DFT results

Formula; Symmetry; Functional; Mean bond length between the Ta site and its 10 nearest neighbours [angstrom]
ZrTa3Si8; Cm; DFT (PBEsol); 2.709